According to r2SCAN meta-GGA, NpSiH (Cmcm, No. 63) has a mean ε2 over 800–2500 nm (interband only, no Drude term) of 28.
At the r2SCAN meta-GGA level, GaHfS (P4/nmm) shows a mean ε2 over 800–2500 nm (interband only, no Drude term) of 11.
At the r2SCAN meta-GGA level, ordered Sc₃SiTe₀.₅Se₁.₅ (C2/m, No. 12) shows a mean ε2 over 800–2500 nm (interband only, no Drude term) of 11.
According to r2SCAN meta-GGA, Nb₂SiC (P6₃/mmc, No. 194) has a mean ε2 over 800–2500 nm (interband only, no Drude term) of 26.
At the r2SCAN meta-GGA level, MnPtCu₂ (P4/mmm, No. 123) shows a mean ε2 over 800–2500 nm (interband only, no Drude term) of 30.
According to r2SCAN meta-GGA, LaFeBN (P4/nmm, No. 129) has a mean ε2 over 800–2500 nm (interband only, no Drude term) of 24.
According to r2SCAN meta-GGA, V₃C (Cmcm, No. 63) has a mean ε2 over 800–2500 nm (interband only, no Drude term) of 40.
At the r2SCAN meta-GGA level, La2Pt4CuSn3 (P-4m2) shows a mean ε2 over 800–2500 nm (interband only, no Drude term) of 32.